Task: estimate the r²SCAN-D4//ωB97X-D3(BJ) result for gaseous Ti(NH2)(NMe2)2 (name: amidobis(dimethylamido)titanium) (remark: not checked against measurements; a ground state's spin is unsure; the ion is at best metastable).
Answer: EA (adiabatic) -0.05 eV and anion VDE 0.43 eV

Q: What does PBE0-D3(BJ)//ωB97X-D3(BJ) give for gaseous RuOF3 (name: trifluorooxoruthenium) (remark: not checked against measurements; a ground state's spin is unsure)?
A: The EA (adiabatic) is 3.36 eV and the anion VDE is 3.75 eV.

Q: What does PBE0-D3(BJ)//ωB97X-D3(BJ) give for gaseous Si2H4 (name: disilene) (remark: this method's mean absolute error is over its lab check's limit)?
A: The EA (adiabatic) is 1.34 eV.

Q: What does ωB97M-V//ωB97X-D3(BJ) give for gaseous CF3CF2CH2O (remark: not checked against measurements)?
A: The EA (adiabatic) is 2.61 eV.

Q: What does ωB97M-V//ωB97X-D3(BJ) give for gaseous CH2ICF2 (remark: not checked against measurements)?
A: The adiabatic electron affinity EA_ad (anion fragments into a weakly bound complex) is 3.54 eV.

Task: estimate the ωB97M-V//ωB97X-D3(BJ) result for gaseous C6H4N3 (SMILES c1ccc2c(c1)[N]N=N2) (remark: not checked against measurements).
Answer: EA (adiabatic) 3.49 eV

Q: What does B2GP-PLYP-D3(BJ)//ωB97X-D3(BJ) give for gaseous ZnEt(OMe) (name: ethyl(methoxo)zinc) (remark: not checked against measurements; the ion is at best metastable)?
A: The EA (adiabatic) is -0.16 eV and the anion VDE is 0.68 eV.

Q: What does CCSD(T)//ωB97X-D3(BJ) give for gaseous SbFCl (name: chlorofluoroantimony) (remark: not checked against measurements; a ground state's spin is unsure)?
A: The EA (adiabatic) is 1.66 eV and the anion VDE is 1.76 eV.